First-principles data

crystal, case, functional, remark, result
gaseous MoCl5(OH), name: pentachloro(hydroxo)molybdenum, G0W0@ωB97X-D3(BJ)//ωB97X-D3(BJ), not checked against measurements, "ionisation energy of occupied level 1, counted from the highest, degenerate levels grouped 11.0 eV; ionisation energy of occupied level 2, counted from the highest, degenerate levels grouped 11.5 eV; ionisation energy of occupied level 3, counted from the highest, degenerate levels grouped 11.7 eV; ionisation energy of occupied level 4, counted from the highest, degenerate levels grouped 12.0 eV; ionisation energy of occupied level 5, counted from the highest, degenerate levels grouped 12.1 eV; ionisation energy of occupied level 6, counted from the highest, degenerate levels grouped 12.5 eV"
gaseous Pd(OH)(hfac), name: (hexafluoroacetylacetonato)(hydroxo)palladium, G0W0@ωB97X-D3(BJ)//ωB97X-D3(BJ), not checked against measurements, "ionisation energy of occupied level 1, counted from the highest, degenerate levels grouped 9.6 eV; ionisation energy of occupied level 2, counted from the highest, degenerate levels grouped 10.5 eV; ionisation energy of occupied level 3, counted from the highest, degenerate levels grouped 10.5 eV; ionisation energy of occupied level 4, counted from the highest, degenerate levels grouped 11.0 eV; ionisation energy of occupied level 5, counted from the highest, degenerate levels grouped 11.3 eV; ionisation energy of occupied level 6, counted from the highest, degenerate levels grouped 11.9 eV"
gaseous Ni(CO)3(thf), name: tricarbonyl(tetrahydrofuran)nickel, G0W0@ωB97X-D3(BJ)//ωB97X-D3(BJ), not checked against measurements, "ionisation energy of occupied level 1, counted from the highest, degenerate levels grouped 7.5 eV; ionisation energy of occupied level 2, counted from the highest, degenerate levels grouped 8.3 eV; ionisation energy of occupied level 3, counted from the highest, degenerate levels grouped 11.0 eV; ionisation energy of occupied level 4, counted from the highest, degenerate levels grouped 12.6 eV; ionisation energy of occupied level 5, counted from the highest, degenerate levels grouped 12.7 eV; ionisation energy of occupied level 6, counted from the highest, degenerate levels grouped 13.1 eV"
gaseous SePhCl, name: chloro(phenyl)selenium, G0W0@ωB97X-D3(BJ)//ωB97X-D3(BJ), -, "ionisation energy of occupied level 1, counted from the highest, degenerate levels grouped 8.8 eV; ionisation energy of occupied level 2, counted from the highest, degenerate levels grouped 9.7 eV; ionisation energy of occupied level 3, counted from the highest, degenerate levels grouped 10.9 eV; ionisation energy of occupied level 4, counted from the highest, degenerate levels grouped 12.1 eV; ionisation energy of occupied level 5, counted from the highest, degenerate levels grouped 12.5 eV; ionisation energy of occupied level 6, counted from the highest, degenerate levels grouped 12.8 eV"
gaseous BH3(thf), name: trihydrido(tetrahydrofuran)boron, G0W0@ωB97X-D3(BJ)//ωB97X-D3(BJ), -, "ionisation energy of occupied level 1, counted from the highest, degenerate levels grouped 10.6 eV; ionisation energy of occupied level 2, counted from the highest, degenerate levels grouped 10.8 eV; ionisation energy of occupied level 3, counted from the highest, degenerate levels grouped 12.1 eV; ionisation energy of occupied level 4, counted from the highest, degenerate levels grouped 12.9 eV; ionisation energy of occupied level 5, counted from the highest, degenerate levels grouped 13.3 eV; ionisation energy of occupied level 6, counted from the highest, degenerate levels grouped 13.6 eV"
gaseous ZnCl(NEtMe), name: chloro(ethylmethylamido)zinc, G0W0@ωB97X-D3(BJ)//ωB97X-D3(BJ), -, "ionisation energy of occupied level 1, counted from the highest, degenerate levels grouped 8.2 eV"
gaseous Mg(EtCp)F, name: (ethylcyclopentadienyl)fluoromagnesium, G0W0@ωB97X-D3(BJ)//ωB97X-D3(BJ), -, "ionisation energy of occupied level 1, counted from the highest, degenerate levels grouped 8.9 eV"
gaseous GaH2(NEtMe), name: (ethylmethylamido)dihydridogallium, G0W0@ωB97X-D3(BJ)//ωB97X-D3(BJ), -, "ionisation energy of occupied level 1, counted from the highest, degenerate levels grouped 8.5 eV"
gaseous ZnEt(NiPr2), name: (diisopropylamido)(ethyl)zinc, G0W0@ωB97X-D3(BJ)//ωB97X-D3(BJ), -, "ionisation energy of occupied level 1, counted from the highest, degenerate levels grouped 7.5 eV"
gaseous SiH(SiH3)2, name: hydridobis(silyl)silicon, G0W0@ωB97X-D3(BJ)//ωB97X-D3(BJ), not checked against measurements, "ionisation energy of occupied level 1, counted from the highest, degenerate levels grouped 8.2 eV; ionisation energy of occupied level 2, counted from the highest, degenerate levels grouped 10.2 eV; ionisation energy of occupied level 3, counted from the highest, degenerate levels grouped 10.5 eV; ionisation energy of occupied level 4, counted from the highest, degenerate levels grouped 11.6 eV; ionisation energy of occupied level 5, counted from the highest, degenerate levels grouped 12.7 eV; ionisation energy of occupied level 6, counted from the highest, degenerate levels grouped 13.0 eV"
gaseous Cr(OAc)3, name: tris(acetato)chromium, G0W0@ωB97X-D3(BJ)//ωB97X-D3(BJ), not checked against measurements, "ionisation energy of occupied level 1, counted from the highest, degenerate levels grouped 10.3 eV; ionisation energy of occupied level 2, counted from the highest, degenerate levels grouped 11.1 eV; ionisation energy of occupied level 3, counted from the highest, degenerate levels grouped 11.4 eV; ionisation energy of occupied level 4, counted from the highest, degenerate levels grouped 11.6 eV; ionisation energy of occupied level 5, counted from the highest, degenerate levels grouped 11.7 eV; ionisation energy of occupied level 6, counted from the highest, degenerate levels grouped 12.2 eV"
gaseous ZrOCl2, name: dichlorooxozirconium, G0W0@ωB97X-D3(BJ)//ωB97X-D3(BJ), not checked against measurements, "ionisation energy of occupied level 1, counted from the highest, degenerate levels grouped 11.6 eV; ionisation energy of occupied level 2, counted from the highest, degenerate levels grouped 12.1 eV; ionisation energy of occupied level 3, counted from the highest, degenerate levels grouped 12.5 eV; ionisation energy of occupied level 4, counted from the highest, degenerate levels grouped 12.7 eV; ionisation energy of occupied level 5, counted from the highest, degenerate levels grouped 13.4 eV; ionisation energy of occupied level 6, counted from the highest, degenerate levels grouped 13.4 eV"
gaseous CrCp(CO)2(NO), name: dicarbonyl(cyclopentadienyl)(nitrosyl)chromium, G0W0@ωB97X-D3(BJ)//ωB97X-D3(BJ), not checked against measurements, "ionisation energy of occupied level 1, counted from the highest, degenerate levels grouped 7.6 eV; ionisation energy of occupied level 2, counted from the highest, degenerate levels grouped 8.3 eV; ionisation energy of occupied level 3, counted from the highest, degenerate levels grouped 8.4 eV; ionisation energy of occupied level 4, counted from the highest, degenerate levels grouped 9.8 eV; ionisation energy of occupied level 5, counted from the highest, degenerate levels grouped 13.5 eV; ionisation energy of occupied level 6, counted from the highest, degenerate levels grouped 14.1 eV"
gaseous NFBr2, name: dibromofluoroamine, G0W0@ωB97X-D3(BJ)//ωB97X-D3(BJ), -, "ionisation energy of occupied level 1, counted from the highest, degenerate levels grouped 10.6 eV; ionisation energy of occupied level 2, counted from the highest, degenerate levels grouped 11.1 eV; ionisation energy of occupied level 3, counted from the highest, degenerate levels grouped 11.5 eV; ionisation energy of occupied level 4, counted from the highest, degenerate levels grouped 12.1 eV; ionisation energy of occupied level 5, counted from the highest, degenerate levels grouped 13.4 eV; ionisation energy of occupied level 6, counted from the highest, degenerate levels grouped 14.2 eV"
gaseous TaOCl, name: chlorooxotantalum, G0W0@ωB97X-D3(BJ)//ωB97X-D3(BJ), not checked against measurements; a ground state's spin is unsure; spin-contaminated; lacks the spin-orbit correction, "ionisation energy of occupied level 1, counted from the highest, degenerate levels grouped 8.2 eV; ionisation energy of occupied level 2, counted from the highest, degenerate levels grouped 12.0 eV; ionisation energy of occupied level 3, counted from the highest, degenerate levels grouped 12.6 eV; ionisation energy of occupied level 4, counted from the highest, degenerate levels grouped 12.8 eV; ionisation energy of occupied level 5, counted from the highest, degenerate levels grouped 13.3 eV; ionisation energy of occupied level 6, counted from the highest, degenerate levels grouped 14.0 eV"
gaseous Ca(O2CH)2, name: bis(formato)calcium, G0W0@ωB97X-D3(BJ)//ωB97X-D3(BJ), -, "ionisation energy of occupied level 1, counted from the highest, degenerate levels grouped 11.5 eV"